The reaction C7H5O2* → C7H5O* + O* at a full inhibitor layer of benzoic acid (bound by PhCOOH → C7H5O2* + ½ H2; 5.6 per nm²) on clean (100) surface of TiN (A = 1.78 nm² per cell) was studied in optB88-vdW//r2SCAN+rVV10 (remark: r2SCAN+rVV10 missed its lab check on layers' densities and losses), where its activation barrier equals 2.66 eV. Within rev-vdW-DF2//r2SCAN+rVV10, the reaction C11H19O2* + H2O → Hthd + OH* at a full inhibitor layer of 2,2,6,6-tetramethyl-3,5-heptanedione (enol) (bound by Hthd + OH* → C11H19O2* + H2O; 1.7 per nm²) on OH-terminated amorphous HfO2 (6.7 OH nm⁻²) (A = 1.19 nm² per cell) (remark: r2SCAN+rVV10 missed its lab check on layers' densities and losses; crowded by its periodic images; one patch of a glass that a learned potential made) is found to have a reaction barrier from the adsorbed state of 1.82 eV and an energy of the transition state with respect to the separated reactants of 0.81 eV.